When Bi substituting for Ta in TaNbS3Se in P3m1 (1 in 4) is calculated with LDA (remark: doubtful: it includes the strain energy of another functional's geometry), the energy of substitution is 4.55 eV.

We ran rev-vdW-DF2 on the (010) surface of TaNb2C3 in Immm (6.7 Å film) and found that its work function Φ is 3.94 eV.